DFT results

At the GGA-PBEsol level, a chlorine dopant on a sulfur site in a sheet of MoS₂ (molybdenum sulfide) (1 in 24) (remark: doubtful) shows an electron work function of 4.24 eV. At the GGA-PBEsol level, a (101̄0)-oriented α-Ta₂C surface (13.4 Å film) shows an electron work function of 3.72 eV. According to PW91, a (110)-oriented orthorhombic intermetallic TiNbGa₂ surface in Pmmm (11.4 Å film) has an electron work function of 4.53 eV. According to GGA-PBEsol, an iron dopant on a gallium site in a sheet of GaSe (gallium selenide) (1 in 18) has an electron work function of 4.95 eV. According to GGA-PBE, the (100) surface of TiTa2W3 in P2/m (5.6 Å film) has an electron work function of 3.85 eV. At the GGA-PBE level, a (111)-oriented fcc Au surface (9.5 Å film) shows an electron work function of 5.15 eV. As measured, it has a work function of 5.31 eV (fcc, (111) face). According to MS2, the (100) surface of LuNi2B2C in I4/mmm (3.4 Å film) has an electron work function of 4.59 eV. According to LDA, the (10-10) surface of alpha-Zr in P63/mmc (11.0 Å film) has an electron work function of 4.21 eV. In experiments on Zr (P63/mmc), the work function is 4.21 eV (polycrystal, thermionic). At the GGA-PBE level, the (111) surface plane of cubic Cs₂TaCl₆ (cesium tantalum chloride) in Fm3̄m (6.1 Å film) shows an electron work function of 3.19 eV. According to r²SCAN, a 2D form of monoclinic NbSSe in Pm (1 layer) has an electron work function of 5.92 eV. According to GGA-PBEsol, a (100) surface slab of Li₂VO₂F (about 9 Å thick (on the ordered crystal's own axes), with Fe for the outermost V) has an electron work function of 4.20 eV. At the GGA-PBEsol level, a (001) surface slab of intermetallic LiAg₂ (about 14 Å thick ({0001} on the underlying hexagonal axes), with Au for the outermost Ag) shows an electron work function of 4.13 eV. According to r²SCAN, a (110)-oriented monoclinic Ti₂SiGe surface in P2/m (9.1 Å film) has an electron work function of 4.57 eV. At the GGA-PBE level, a (001)-oriented orthorhombic PtSi surface in Pnma (9.0 Å film) shows an electron work function of 4.80 eV. Experimentally, PtSi (Pnma) has a work function of 4.97 eV. At the PW91 level, a 2D form of Zr₂Te₃Se (remark: doubtful) shows an electron work function of 4.86 eV. According to r²SCAN, a (001)-oriented C49 TiSi₂ surface in Cmcm (5.3 Å film) has an electron work function of 4.50 eV. Experimentally, TiSi2 (Fddd) has a work function of 4 eV. At the GGA-PBE level, the (010) surface of Zr3CN2 in Immm (9.3 Å film) shows an electron work function of 2.52 eV. At the SCAN level, the (110) surface of TiMoN in I41md (5.9 Å film) shows an electron work function of 3.55 eV. According to r²SCAN, the (001) surface plane of orthorhombic MoCo₂B₄ (molybdenum cobalt boride) in Immm (12.3 Å film) has an electron work function of 5.06 eV. According to GGA-PBE, a (110)-oriented B1 TaC surface (7.9 Å film) has an electron work function of 4.02 eV. In the lab, TaC (Fm-3m) shows a work function of 3.8 eV. At the GGA-PBEsol level, the (001) surface plane of orthorhombic ZrTi₄N₅ (zirconium titanium nitride) in Immm (7.6 Å film) shows an electron work function of 3.05 eV. At the PBE+D3(BJ) level, a (110) surface slab of Cu (about 11 Å thick, with Sb for the outermost Cu) shows an electron work function of 3.96 eV. At the rev-vdW-DF2 level, a (0001)-oriented hexagonal intermetallic Tl₃Pb surface in P6₃/mmc (8.4 Å film) shows an electron work function of 3.88 eV. At the r²SCAN level, the (100) surface plane of orthorhombic VWN₂ (vanadium tungsten nitride) in Imm2 (5.6 Å film) shows an electron work function of 4.58 eV. At the vdW-DF-cx level, a (101̄0)-oriented trigonal intermetallic CoAu₃Cu₂Sn₆ surface in P3̄m1 (10.8 Å film) shows an electron work function of 4.24 eV. According to LDA, a (10-10) film of Fe2Ni (about 10 Å thick ({211} on the underlying cubic axes)) has an electron work function of 4.61 eV. According to PW91, the (11-20) surface of NiCo2Ge2 in P3m1 (3.8 Å film) has an electron work function of 4.49 eV. According to GGA-PBE, the (010) surface of ScInN2 in Cmmm (4.6 Å film) (remark: doubtful) has an electron work function of 3.84 eV. According to LDA, a sheet of ZrTiTe4 in P2/m (1 layer) has an electron work function of 5.13 eV. At the AM05 level, a (112̄0)-oriented rhombohedral intermetallic CoAgAl₄ surface in R3̄m (6.2 Å film) shows an electron work function of 4.22 eV. At the GGA-PBE level, a (010)-oriented monoclinic intermetallic MoAg surface in P2₁/m (10.2 Å film) shows an electron work function of 4.50 eV. At the GGA-PBEsol level, a (112̄0)-oriented rhombohedral InAlAsSb surface in R3m (7.8 Å film) shows an electron work function of 3.93 eV.